ZrPt2Se4Te2 (P-3m1) / r2SCAN (remark: doubtful: it includes the strain energy of another functional's geometry) / ΔH$_f$ -0.8 eV per atom